| Compound | System | Method | Defect formation energy with EF halfway between the VBM and CBM [eV] |
|---|---|---|---|
| arsenopyrite-type FeSbS | As dopant on a S site (AsS), growth conditions giving the lowest defect formation energy | r²SCAN with HSE06 band edges | -0.07 |